Relaxed structures from a DFT study of CCHCHCCHC adsorbed on Mo/Si-terminated tetragonal MoSi2(110)

They can include metastable forms and reference structures, such as a clean host or a free molecule. Learned potentials proposed many of the starting structures, and made any amorphous part.

A slab (C6H3Mo28Si56), relaxed in rev-vdW-DF2 with the first 42 atoms held:
93
Lattice="12.0174 0 0 -6.0044 10.4182 0 0 0 25" pbc="T T F"
Si 10.746 0.245 6
Mo 8.155 0.744 6
Si 5.564 1.243 6
Si 3.021 1.733 6
Mo 0.43 2.232 6
Si 9.857 2.732 6
Si 7.314 3.222 6
Mo 4.723 3.721 6
Si 2.132 4.22 6
Si -0.411 4.71 6
Mo -3.002 5.209 6
Si 6.424 5.708 6
Si 3.881 6.198 6
Mo 1.29 6.697 6
Si -1.301 7.197 6
Si -3.844 7.686 6
Mo 5.583 8.186 6
Si 2.992 8.685 6
Si 0.449 9.175 6
Mo -2.142 9.674 6
Si -4.733 10.173 6
Mo 0 0 8.274
Si 9.426 0.499 8.274
Si 6.884 0.989 8.274
Mo 4.293 1.488 8.274
Si 1.702 1.988 8.274
Si -0.841 2.477 8.274
Mo 8.585 2.977 8.274
Si 5.994 3.476 8.274
Si 3.451 3.966 8.274
Mo 0.86 4.465 8.274
Si -1.731 4.964 8.274
Si 7.744 5.454 8.274
Mo 5.153 5.953 8.274
Si 2.562 6.452 8.274
Si 0.019 6.942 8.274
Mo -2.572 7.441 8.274
Si 6.854 7.941 8.274
Si 4.312 8.431 8.274
Mo 1.721 8.93 8.274
Si -0.871 9.429 8.274
Si -3.413 9.919 8.274
Mo 8.16 0.742 10.54
Mo 0.419 2.24 10.542
Mo 4.726 3.711 10.533
Mo 9.005 5.213 10.541
Mo 1.293 6.693 10.496
Si -1.294 7.211 10.548
Si -3.849 7.708 10.55
Mo 5.584 8.188 10.523
Si 2.997 8.662 10.55
Si 0.445 9.16 10.548
Mo -2.145 9.677 10.495
Si 10.738 0.245 10.594
Si 5.567 1.219 10.561
Si 3.005 1.731 10.572
Si 9.857 2.734 10.578
Si 7.296 3.224 10.578
Si 2.147 4.222 10.569
Si -0.414 4.734 10.562
Si 6.431 5.709 10.581
Si 3.892 6.184 10.575
Si -4.742 10.186 10.574
Mo 4.261 1.434 12.701
Mo 0.901 4.519 12.702
Mo 5.205 5.947 12.75
Mo -2.55 7.494 12.688
Mo 1.703 8.88 12.688
Mo 11.977 0.004 12.767
Si 9.334 0.276 12.809
Si -0.722 2.693 12.796
Mo 8.572 2.99 12.801
Si 5.898 3.253 12.795
Si 7.858 5.663 12.806
Si 2.599 6.471 12.785
Si 0.017 6.919 12.795
Si 6.853 8.004 12.84
Si 4.331 8.369 12.843
Si -0.857 9.454 12.793
Si -3.439 9.9 12.778
Si 6.894 0.921 12.893
Si 1.708 2.02 12.908
Si 3.457 3.925 12.896
Si -1.724 5.032 12.886
C 10.306 1.491 13.8
C 6.863 4.467 13.802
C 8.803 2.849 14.928
C 9.841 1.987 15.127
C 6.987 4.369 15.275
C 7.948 3.58 15.822
H 6.29 4.937 15.9
H 10.305 1.689 16.079
H 8.053 3.496 16.912

A slab (C6H3Mo28Si56), relaxed in rev-vdW-DF2 with the first 42 atoms held:
93
Lattice="12.0174 0 0 -6.0044 10.4182 0 0 0 25" pbc="T T F"
Si 10.746 0.245 6
Mo 8.155 0.744 6
Si 5.564 1.243 6
Si 3.021 1.733 6
Mo 0.43 2.232 6
Si 9.857 2.732 6
Si 7.314 3.222 6
Mo 4.723 3.721 6
Si 2.132 4.22 6
Si -0.411 4.71 6
Mo -3.002 5.209 6
Si 6.424 5.708 6
Si 3.881 6.198 6
Mo 1.29 6.697 6
Si -1.301 7.197 6
Si -3.844 7.686 6
Mo 5.583 8.186 6
Si 2.992 8.685 6
Si 0.449 9.175 6
Mo -2.142 9.674 6
Si -4.733 10.173 6
Mo 0 0 8.274
Si 9.426 0.499 8.274
Si 6.884 0.989 8.274
Mo 4.293 1.488 8.274
Si 1.702 1.988 8.274
Si -0.841 2.477 8.274
Mo 8.585 2.977 8.274
Si 5.994 3.476 8.274
Si 3.451 3.966 8.274
Mo 0.86 4.465 8.274
Si -1.731 4.964 8.274
Si 7.744 5.454 8.274
Mo 5.153 5.953 8.274
Si 2.562 6.452 8.274
Si 0.019 6.942 8.274
Mo -2.572 7.441 8.274
Si 6.854 7.941 8.274
Si 4.312 8.431 8.274
Mo 1.721 8.93 8.274
Si -0.871 9.429 8.274
Si -3.413 9.919 8.274
Mo 8.158 0.757 10.506
Mo 4.711 3.727 10.545
Si -0.405 4.711 10.548
Mo 9.012 5.204 10.522
Mo 1.297 6.693 10.513
Mo 5.585 8.171 10.507
Si 2.996 8.706 10.545
Mo -2.14 9.678 10.503
Si 10.745 0.226 10.56
Si 5.572 1.236 10.557
Si 3.01 1.719 10.574
Mo 0.418 2.224 10.553
Si 9.867 2.721 10.585
Si 7.31 3.224 10.579
Si 2.128 4.214 10.573
Si 6.43 5.705 10.593
Si 3.885 6.193 10.561
Si -1.283 7.215 10.565
Si -3.834 7.693 10.555
Si 0.445 9.176 10.565
Si -4.723 10.152 10.554
Mo 4.324 1.466 12.704
Mo 8.631 2.973 12.741
Si -1.684 5.184 12.668
Si 2.617 6.751 12.683
Mo -2.557 7.465 12.708
Mo 1.702 8.994 12.698
Mo 6.044 10.345 12.698
Si 9.399 0.477 12.828
Si 6.91 1.052 12.812
Si 3.507 3.764 12.827
Mo 0.837 4.424 12.78
Mo 5.13 5.976 12.753
Si 6.874 7.878 12.786
Si 4.36 8.463 12.846
Si -0.871 9.413 12.819
Si -3.381 9.948 12.819
Si 1.697 1.939 12.912
Si -0.799 2.211 12.89
Si 6.027 3.455 12.862
Si 7.763 5.465 12.877
Si 0.068 7.027 13.296
C 2.79 5.242 13.719
C -1.319 3.73 13.776
C 0.532 5.717 14.666
C 1.798 5.063 14.769
C -1.336 4.203 15.182
H 1.943 4.327 15.569
C -0.53 5.216 15.571
H -2.091 3.799 15.867
H -0.631 5.665 16.565

A slab (C6H3Mo28Si56), relaxed in rev-vdW-DF2 with the first 42 atoms held:
93
Lattice="12.0174 0 0 -6.0044 10.4182 0 0 0 25" pbc="T T F"
Si 10.746 0.245 6
Mo 8.155 0.744 6
Si 5.564 1.243 6
Si 3.021 1.733 6
Mo 0.43 2.232 6
Si 9.857 2.732 6
Si 7.314 3.222 6
Mo 4.723 3.721 6
Si 2.132 4.22 6
Si -0.411 4.71 6
Mo -3.002 5.209 6
Si 6.424 5.708 6
Si 3.881 6.198 6
Mo 1.29 6.697 6
Si -1.301 7.197 6
Si -3.844 7.686 6
Mo 5.583 8.186 6
Si 2.992 8.685 6
Si 0.449 9.175 6
Mo -2.142 9.674 6
Si -4.733 10.173 6
Mo 0 0 8.274
Si 9.426 0.499 8.274
Si 6.884 0.989 8.274
Mo 4.293 1.488 8.274
Si 1.702 1.988 8.274
Si -0.841 2.477 8.274
Mo 8.585 2.977 8.274
Si 5.994 3.476 8.274
Si 3.451 3.966 8.274
Mo 0.86 4.465 8.274
Si -1.731 4.964 8.274
Si 7.744 5.454 8.274
Mo 5.153 5.953 8.274
Si 2.562 6.452 8.274
Si 0.019 6.942 8.274
Mo -2.572 7.441 8.274
Si 6.854 7.941 8.274
Si 4.312 8.431 8.274
Mo 1.721 8.93 8.274
Si -0.871 9.429 8.274
Si -3.413 9.919 8.274
Mo 8.156 0.75 10.538
Si 7.327 3.217 10.48
Mo 4.715 3.723 10.533
Mo -3.004 5.221 10.523
Mo 1.292 6.694 10.508
Si -3.845 7.697 10.55
Mo 5.586 8.198 10.506
Si 2.992 8.662 10.548
Mo -2.143 9.665 10.5
Si 10.751 0.25 10.585
Si 5.572 1.236 10.574
Si 3.02 1.729 10.59
Mo 0.419 2.227 10.569
Si 9.875 2.739 10.578
Si 2.13 4.221 10.562
Si -0.406 4.724 10.577
Si 6.428 5.73 10.571
Si 3.882 6.194 10.581
Si -1.292 7.203 10.558
Si 0.442 9.175 10.562
Si -4.732 10.174 10.578
Si 6.113 3.502 12.62
Si 9.398 0.217 12.73
Mo 4.326 1.482 12.728
Mo 8.59 3.068 12.739
Mo 0.895 4.482 12.732
Mo 5.167 5.962 12.737
Mo -2.572 7.47 12.698
Mo 1.69 8.885 12.696
Si -1.744 5.014 12.844
Si 7.775 5.495 12.849
Si 2.552 6.455 12.833
Si 0.025 6.91 12.815
Si 6.857 7.946 12.778
Si 4.341 8.358 12.828
Si -0.879 9.432 12.812
Si -3.377 9.936 12.788
Mo 5.996 10.381 12.76
Si 1.723 1.986 12.904
Si -0.707 2.621 12.925
Si 3.403 3.963 12.948
Si 6.899 0.922 13.043
C 9.975 1.611 13.799
C 4.89 3.467 14.009
C 7.615 2.006 14.549
C 9.028 2.149 14.775
C 5.373 3.039 15.3
C 6.612 2.452 15.514
H 9.371 2.776 15.607
H 4.75 3.205 16.186
H 6.86 2.223 16.557

A slab (C6H3Mo28Si56), relaxed in rev-vdW-DF2 with the first 42 atoms held:
93
Lattice="12.0174 0 0 -6.0044 10.4182 0 0 0 25" pbc="T T F"
Si 10.746 0.245 6
Mo 8.155 0.744 6
Si 5.564 1.243 6
Si 3.021 1.733 6
Mo 0.43 2.232 6
Si 9.857 2.732 6
Si 7.314 3.222 6
Mo 4.723 3.721 6
Si 2.132 4.22 6
Si -0.411 4.71 6
Mo -3.002 5.209 6
Si 6.424 5.708 6
Si 3.881 6.198 6
Mo 1.29 6.697 6
Si -1.301 7.197 6
Si -3.844 7.686 6
Mo 5.583 8.186 6
Si 2.992 8.685 6
Si 0.449 9.175 6
Mo -2.142 9.674 6
Si -4.733 10.173 6
Mo 0 0 8.274
Si 9.426 0.499 8.274
Si 6.884 0.989 8.274
Mo 4.293 1.488 8.274
Si 1.702 1.988 8.274
Si -0.841 2.477 8.274
Mo 8.585 2.977 8.274
Si 5.994 3.476 8.274
Si 3.451 3.966 8.274
Mo 0.86 4.465 8.274
Si -1.731 4.964 8.274
Si 7.744 5.454 8.274
Mo 5.153 5.953 8.274
Si 2.562 6.452 8.274
Si 0.019 6.942 8.274
Mo -2.572 7.441 8.274
Si 6.854 7.941 8.274
Si 4.312 8.431 8.274
Mo 1.721 8.93 8.274
Si -0.871 9.429 8.274
Si -3.413 9.919 8.274
Mo 8.155 0.755 10.5
Mo 0.434 2.234 10.523
Mo 4.72 3.713 10.53
Mo -2.988 5.204 10.504
Si 6.454 5.661 10.505
Mo 1.293 6.697 10.54
Si -3.82 7.685 10.525
Mo 5.583 8.184 10.501
Si 10.744 0.241 10.568
Si 5.566 1.242 10.566
Si 3.018 1.736 10.572
Si 9.865 2.729 10.553
Si 7.309 3.21 10.572
Si 2.146 4.22 10.626
Si -0.403 4.704 10.574
Si 3.88 6.204 10.555
Si -1.295 7.194 10.596
Si 3 8.703 10.563
Si 0.439 9.192 10.567
Mo -2.157 9.666 10.554
Si -4.725 10.177 10.591
Si 6.828 7.706 12.563
Mo 0.001 0.007 12.726
Mo 4.322 1.488 12.722
Mo 8.61 2.974 12.704
Mo 5.164 5.946 12.684
Mo -2.623 7.419 12.747
Mo 1.716 8.975 12.701
Si 9.427 0.512 12.792
Si 6.903 1.016 12.812
Si -0.831 2.471 12.804
Mo 0.843 4.463 12.764
Si -1.741 4.982 12.805
Si 7.763 5.393 12.823
Si 2.508 6.669 12.756
Si 1.665 1.997 12.861
Si 6 3.481 12.859
Si 3.445 3.774 12.945
Si -0.007 6.957 12.871
Si -0.869 9.441 12.878
Si -3.322 10.071 12.947
Si 4.265 8.493 13.146
C -4.503 8.891 13.793
C 3.325 5.42 13.86
C 4.92 7.294 14.558
C 4.321 5.992 14.778
C 7.08 8.555 15.155
C 5.962 7.809 15.462
H 4.724 5.366 15.584
H -4.323 8.903 15.993
H 5.794 7.603 16.526

A slab (C6H3Mo28Si56), relaxed in rev-vdW-DF2 with the first 42 atoms held:
93
Lattice="12.0174 0 0 -6.0044 10.4182 0 0 0 25" pbc="T T F"
Si 10.746 0.245 6
Mo 8.155 0.744 6
Si 5.564 1.243 6
Si 3.021 1.733 6
Mo 0.43 2.232 6
Si 9.857 2.732 6
Si 7.314 3.222 6
Mo 4.723 3.721 6
Si 2.132 4.22 6
Si -0.411 4.71 6
Mo -3.002 5.209 6
Si 6.424 5.708 6
Si 3.881 6.198 6
Mo 1.29 6.697 6
Si -1.301 7.197 6
Si -3.844 7.686 6
Mo 5.583 8.186 6
Si 2.992 8.685 6
Si 0.449 9.175 6
Mo -2.142 9.674 6
Si -4.733 10.173 6
Mo 0 0 8.274
Si 9.426 0.499 8.274
Si 6.884 0.989 8.274
Mo 4.293 1.488 8.274
Si 1.702 1.988 8.274
Si -0.841 2.477 8.274
Mo 8.585 2.977 8.274
Si 5.994 3.476 8.274
Si 3.451 3.966 8.274
Mo 0.86 4.465 8.274
Si -1.731 4.964 8.274
Si 7.744 5.454 8.274
Mo 5.153 5.953 8.274
Si 2.562 6.452 8.274
Si 0.019 6.942 8.274
Mo -2.572 7.441 8.274
Si 6.854 7.941 8.274
Si 4.312 8.431 8.274
Mo 1.721 8.93 8.274
Si -0.871 9.429 8.274
Si -3.413 9.919 8.274
Mo 8.164 0.748 10.541
Mo 0.422 2.246 10.545
Mo 9.01 5.209 10.542
Mo 1.294 6.692 10.493
Si -1.296 7.212 10.544
Si -3.85 7.718 10.546
Mo 5.58 8.186 10.519
Si 2.993 8.659 10.547
Si 0.44 9.16 10.543
Mo -2.147 9.679 10.494
Si 10.74 0.245 10.565
Si 5.566 1.218 10.553
Si 3.007 1.731 10.575
Si 9.868 2.731 10.59
Si 7.323 3.212 10.585
Mo 4.741 3.71 10.555
Si 2.147 4.221 10.578
Si -0.413 4.734 10.557
Si 6.42 5.708 10.569
Si 3.887 6.188 10.575
Si -4.742 10.19 10.572
Mo 11.963 0.01 12.731
Mo 4.268 1.426 12.703
Mo 0.879 4.53 12.702
Si 7.764 5.76 12.73
Mo -2.557 7.483 12.683
Mo 1.691 8.883 12.68
Si 9.331 0.257 12.776
Si -0.741 2.695 12.825
Si 5.884 3.246 12.798
Mo 5.188 5.957 12.759
Si 2.576 6.468 12.783
Si 0.015 6.935 12.791
Si 4.318 8.375 12.847
Si -0.881 9.434 12.8
Si -3.442 9.911 12.793
Si 6.847 0.877 12.872
Si 1.692 2.017 12.919
Mo 8.591 2.947 12.871
Si 3.451 3.938 12.918
Si -1.715 5.062 12.86
Si 6.816 8.027 12.86
C 6.934 4.426 13.747
C 10.309 1.454 13.8
C 8.227 2.719 14.922
C 7.735 4.014 14.891
C 10.133 1.366 15.253
H 8.153 4.792 15.555
C 9.063 2.002 15.818
H 10.854 0.805 15.856
H 8.867 1.966 16.894
